* Sr7Cu16FeO24 (Cm): r2SCAN+U (remark: the magnetic order is undecided) largest site-resolved magnetic moment 3.46 Bohr magnetons, magnetization 0.07 T, E(lowest non-FM order) − E(FM) -111 meV per magnetic atom
* Y₅Si₂Te₂ (Cmce): r2SCAN net spin moment 0.2 Bohr magnetons per atom
* MnAl2O4 spinel (Fd-3m), (100) surface: r2SCAN+U H adsorption energy at an anion site -0.05 eV
* TaAgCa₂O₆ (P2₁/m): derived from HSE06, and from the study of doping limits (r2SCAN, against HSE06's band edges) width of the Fermi-level window between the doping limits 1.10 eV
* GdSeF (P4/nmm): r2SCAN shear elastic modulus 51 GPa, Young's modulus 130 GPa
* SrIn₂O₄ (strontium indium oxide) (Pnma): r2SCAN (remark: no self-trapped carrier was found) self-trapping energy EST for electrons 0.00 eV, self-trapping energy EST of an electron polaron on a metal or metalloid atom 0.00 eV
* CuHf₂Ge₂ (C2/m): r2SCAN ρ 11.29 g/cm³, energy above the convex hull of competing phases 20 meV per atom, cohesion energy 5.50 eV atom⁻¹, density of states at the Fermi level 0.37 per eV per atom
* Ni₂V₂O₇ (nickel(II) pyrovanadate) (P2₁/c), (100) surface: r2SCAN γ_surf 0.8 J m⁻²
* CrMn₂O₅ (P1̄): HSE06 net spin moment 0.5 Bohr magnetons per atom
* W2Si (Fddd), (133) surface: PBEsol work function 4.5 eV
* AlGa₂Fe₆(011̄2) (P3̄m1): r2SCAN work function 4.3 eV
* NbZn₄Cd₁₁Te₁₆ (Fmm2): r2SCAN+rVV10 shear elastic modulus 15 GPa, Young's modulus 39 GPa